Computed values

According to r²SCAN, C incorporated on the Al sublattice neighboring La incorporated on the Al sublattice in α-alumina (R3̄c) (charge +1) (remark: such values missed their lab check, which had only other elements) has an initial-state shift in Al 2p core-electron binding energy (ΔCEBE) from its perfect-crystal value, for a single atom 3.1 Å from the defect center of 0.80 eV, an initial-state shift in Al 2p core-electron binding energy (ΔCEBE) from its perfect-crystal value, for a single atom 4.3 Å from the defect center of 0.62 eV and an initial-state shift in Al 2p core-electron binding energy (ΔCEBE) from its perfect-crystal value, for a single atom 4.4 Å from the defect center of 0.69 eV.